crystal; symmetry; case; theory; density of states within about 0.4 eV of the Fermi level [states/eV per atom]
P4Re3; P-1; neutral Re vacancy defect (6-fold site), calculated in a cell of 35 atoms; r2SCAN+SOC; 0.335
Cr6P4Zr; P-6m2; -; DFT (PBEsol); 1.100